First-principles data

## trigonal Pb₂Li₂YCa [P-3m1, trigonal]
OFR2 results
density of states within about 0.2 eV of the Fermi energy: 0.454 states/eV per atom

## trigonal Cu₂MgF₆ [P-31m, trigonal]
r²SCAN+SOC results
density of states within about 0.2 eV of the Fermi energy: 1.016 states/eV per atom
largest on-site spin moment: 0.771 μ_B
largest absolute orbital contribution to an atom's magnetic moment: 0.082 μ_B

## monoclinic FeZr₂Si₂ [C2/m, monoclinic], uniaxial strain ε = -1.5% along [001]
DFT (LDA) results
density of states within about 0.2 eV of the Fermi energy: 0.547 states/eV per atom

## CuFeBi [P4/nmm], +1.6% uniaxial strain along [001], other dimensions held
DFT-HSE06 results
density of states within about 0.2 eV of the Fermi energy: 0.265 states/eV per atom
spin polarization near the Fermi level: 2.62 %
largest on-site spin moment: 3.108 μ_B

## orthorhombic CoV₅ [Cmmm, orthorhombic]
OFR2 results
density of states within about 0.2 eV of the Fermi energy: 0.918 states/eV per atom

## trigonal Al₆CuCo₃ [P3m1, trigonal]
DFT (LDA) results
density of states within about 0.2 eV of the Fermi energy: 0.621 states/eV per atom

## orthorhombic Al₆AgCoRu₂ [Amm2, orthorhombic]
r²SCAN+rVV10 results
density of states within about 0.2 eV of the Fermi energy: 0.353 states/eV per atom

## hexagonal ZrHfN₂ [P-6m2, hexagonal], initialized in the P-6m2 phase
revTPSS results
density of states within about 0.2 eV of the Fermi energy: 0.269 states/eV per atom